Computed values

compound  space group  theory  average volume per atom [Å3/atom]
CuAs2  Pa-3  r2SCAN  17.4